DFT results

ScCuSi [P-62m]
functional: PBEsol
mean atomic volume: 15.1 A^3/atom

BeZnGe2Sb4 [I-4]
functional: HSE06
heat of formation: -0.03 eV per atom